| Crystal | Theory | Remark | Result |
|---|---|---|---|
| a-Si0.89Ca0.11OxNy (N/(N+O) = 0.52) | DFT (r2SCAN) | a learned potential made the glass | static relative permittivity ε_r 7.89 |
| a-HfO2-BaO-Al2O3 (34.8 mol% BaO and 8.7 mol% Al2O3, balance HfO2) | r²SCAN+rVV10 | a learned potential made the glass | density ρ 6.909 g/cm3; modulus of elasticity in tension 89.6 GPa; mean cationic coordination number ⟨CN⟩ 6.08; mean bond distance 2.325 Å; formation energy per atom (E_form) -3.52 eV atom⁻¹ |
| a-Al2O3-MgO-La2O3 (42.9 mol% Al2O3 and 7.5 mol% La2O3, balance MgO) | r²SCAN+rVV10 | a learned potential made the glass | density ρ 3.563 g/cm3; modulus of elasticity in tension 124 GPa; mean cationic coordination number ⟨CN⟩ 4.79; mean bond distance 1.980 Å; formation energy per atom (E_form) -3.20 eV atom⁻¹ |
| amorphous Hf57Al26Zr17 oxide | r²SCAN+rVV10 | a learned potential made the glass | density ρ 7.682 g/cm3; modulus of elasticity in tension 160 GPa; mean cationic coordination number ⟨CN⟩ 6.10; mean bond distance 2.059 Å; formation energy per atom (E_form) -3.61 eV atom⁻¹ |
| amorphous Y2O3-doped SiO2 (14.9 mol% Y2O3) | r²SCAN+rVV10 | a learned potential made the glass | density ρ 3.004 g/cm3; modulus of elasticity in tension 72.2 GPa; mean cationic coordination number ⟨CN⟩ 4.52; mean bond distance 1.852 Å; formation energy per atom (E_form) -3.17 eV atom⁻¹ |
| a-Se54Ge40As6 | r²SCAN with HSE06's shift | a learned potential made the glass | refractive index (1550 nm) 3.064 |
| a-SiO2-MgO-Al2O3 (39.2 mol% MgO and 3.1 mol% Al2O3, balance SiO2) | r²SCAN+rVV10 | a learned potential made the glass | density ρ 2.734 g/cm3; modulus of elasticity in tension 92.5 GPa; mean cationic coordination number ⟨CN⟩ 4.40; mean bond distance 1.817 Å; formation energy per atom (E_form) -2.99 eV atom⁻¹ |
| amorphous Ta54Si24Zr12Hf10 oxide | r²SCAN with HSE06's shift | a learned potential made the glass | theoretical E_g (Tauc) 4.93 eV; refractive index (633 nm) 1.947 |
| a-Ta2O5-GeO2-TiO2-ZrO2 (26.6 mol% Ta2O5, 24.1 mol% TiO2 and 13.9 mol% ZrO2, balance GeO2) | DFT (r2SCAN) | a learned potential made the glass | static relative permittivity ε_r 14.7 |
| amorphous As32Se42.2Te25.8 | hybrid DFT (HSE06) | a learned potential made the glass | theoretical energy gap excluding band tails 1.74 eV |
| a-Te36Se33Ge21Sb10 | r²SCAN with HSE06's shift | a learned potential made the glass; this method failed a lab check: Tauc gap, between like materials | theoretical E_g (Tauc) 0.930 eV |
| amorphous Sn73Ga16Zn11 oxide | DFT (r2SCAN) | a learned potential made the glass | static relative permittivity ε_r 15.5 |
| amorphous Sb47Ge20Se33 | r²SCAN+rVV10 | a learned potential made the glass | density ρ 5.453 g/cm3; modulus of elasticity in tension 27.8 GPa; mean coordination number 2.96; mean bond distance 2.677 Å; formation energy per atom (E_form) -0.0217 eV atom⁻¹ |
| a-Te48Se24Sb15Ge13 | r²SCAN+rVV10 | a learned potential made the glass | density ρ 5.314 g/cm3; modulus of elasticity in tension 19.0 GPa; mean coordination number 2.52; mean bond distance 2.669 Å; formation energy per atom (E_form) -0.0376 eV atom⁻¹ |
| a-Ge45Se29S26 | DFT (r2SCAN) | a learned potential made the glass | static relative permittivity ε_r 15.3 |
| Ni55P25Fe11Co9 metallic glass | DFT (r2SCAN) | a learned potential made the glass | density ρ 7.748 g/cm3; mean coordination number 11.6; mean bond distance 2.472 Å; formation energy per atom (E_form) -0.291 eV atom⁻¹ |
| a-In2O3-Al2O3-MgO-ZnO (24.3 mol% In2O3, 22.9 mol% ZnO and 18.6 mol% Al2O3, balance MgO) | r²SCAN+rVV10 | a learned potential made the glass | density ρ 4.965 g/cm3; modulus of elasticity in tension 120 GPa; mean cationic coordination number ⟨CN⟩ 4.88; mean bond distance 2.017 Å; formation energy per atom (E_form) -2.37 eV atom⁻¹ |
| amorphous Zn62Sn21Si17 oxide | r²SCAN+rVV10 | a learned potential made the glass | density ρ 5.303 g/cm3; modulus of elasticity in tension 97.9 GPa; mean cationic coordination number ⟨CN⟩ 4.58; mean bond distance 1.959 Å; formation energy per atom (E_form) -1.91 eV atom⁻¹ |
| amorphous La2O3/SiO2-doped HfO2 (6.4 mol% La2O3 and 6.4 mol% SiO2) | DFT (r2SCAN) | a learned potential made the glass | static relative permittivity ε_r 19.1 |
| a-Al2O3-Nb2O5-Sc2O3 (17 mol% Nb2O5 and 14 mol% Sc2O3, balance Al2O3) | DFT (r2SCAN) | a learned potential made the glass | static relative permittivity ε_r 13.0 |
| a-Hf0.54Zr0.32Si0.14O2 | r²SCAN+rVV10 | a learned potential made the glass | density ρ 7.212 g/cm3; modulus of elasticity in tension 132 GPa; mean cationic coordination number ⟨CN⟩ 6.08; mean bond distance 2.068 Å; formation energy per atom (E_form) -3.58 eV atom⁻¹ |
| a-Ge43Te38Se19 | r²SCAN with HSE06's shift | a learned potential made the glass; this method failed a lab check: Tauc gap, between like materials | theoretical E_g (Tauc) 0.542 eV |
| a-SiOxNy (N/(N+O) = 0.31) | a learned potential | - | density ρ 2.573 g/cm3; atom density 77.36 atoms/nm³; mean cationic coordination number 3.998 |
| amorphous Zr45Y22Al17Ba16 oxide | DFT (r2SCAN) | a learned potential made the glass | static relative permittivity ε_r 17.9 |
| a-Si0.69Ta0.18Sc0.13OxNy (N/(N+O) = 0.09) | a learned potential | - | density ρ 3.421 g/cm3; atom density 68.44 atoms/nm³; mean cationic coordination number 4.374 |
| a-In0.77Sn0.23O1.615 | r²SCAN with HSE06's shift | a learned potential made the glass | refractive index (633 nm) 2.129 |
| amorphous Al50Bi50 oxide | r²SCAN with HSE06's shift | a learned potential made the glass | theoretical E_g (Tauc) 3.55 eV; refractive index (633 nm) 2.113 |
| amorphous Sn71Zn15In14 oxide | r²SCAN with HSE06's shift | a learned potential made the glass | refractive index (633 nm) 2.079 |
| a-Ge0.4Se0.4S0.2 | DFT (r2SCAN) | a learned potential made the glass | static relative permittivity ε_r 12.3 |
| a-La2O3-HfO2-Al2O3 (42.2 mol% La2O3 and 5.9 mol% Al2O3, balance HfO2) | DFT (r2SCAN) | a learned potential made the glass | static relative permittivity ε_r 22.4 |
| amorphous Ta2O5-doped HfO2 (24.2 mol% Ta2O5) | DFT (r2SCAN) | a learned potential made the glass | static relative permittivity ε_r 18.5 |
| a-La2O3-SiO2-TiO2-ZrO2 (31.4 mol% TiO2, 25.8 mol% La2O3 and 11.3 mol% ZrO2, balance SiO2) | r²SCAN with HSE06's shift | a learned potential made the glass | theoretical E_g (Tauc) 4.76 eV; refractive index (633 nm) 2.000 |